First-principles data

We ran rev-vdW-DF2 on r2SCAN+rVV10 geometries on one Ca atom on free-standing monolayer h-BN with a six-atom hole (one ring) whose 6 rim atoms each carry one H (remark: the same calculation in r2SCAN+rVV10 missed its lab check) and found that its E_b at the lowest-energy site, relative to the free atom (positive = bound) is 0.21 eV, its relative energy of the permeation transition state (reference: isolated atom) is 1.27 eV, its relative energy of the deepest site (zero: adatom on pristine sheet) is 0.00 eV and its energy at the through-sheet saddle point with respect to an adatom on the defect-free sheet is 1.47 eV. We ran HSE06+rVV10 on r2SCAN+rVV10 geometries on one Li adatom on free-standing monolayer 1H-MoS₂ carrying a columnar O double substitution of S (remark: the same calculation in r2SCAN+rVV10 missed its lab check) and found that its E_b at the lowest-energy site, relative to the free atom (positive = bound) is 2.41 eV, its relative energy of the permeation transition state (reference: isolated atom) is 2.71 eV, its relative energy of the deepest site (zero: adatom on pristine sheet) is -0.48 eV and its energy at the through-sheet saddle point with respect to an adatom on the defect-free sheet is 4.64 eV. We ran RPBE on r2SCAN+rVV10 geometries on an isolated Ru atom on unsupported graphene with a tetravacancy centred on one C site, its three neighbours also missing (remark: the same calculation in r2SCAN+rVV10 missed its lab check) and found that its E_b at the lowest-energy site, relative to the free atom (positive = bound) is 4.34 eV and its relative energy of the deepest site (zero: adatom on pristine sheet) is -3.42 eV. We ran r2SCAN meta-GGA on the substitutional Ag-F pair (both on Cu sites) in copper (#225) (108-site supercell, 4.14 Å apart, on lattice sites 4.37 Å apart, sharing 2 host neighbours) (remark: this method missed its lab check on indium's pairs in Cu and Ag) and found that its binding energy of the complex (positive if association is favoured) is 0.003 eV.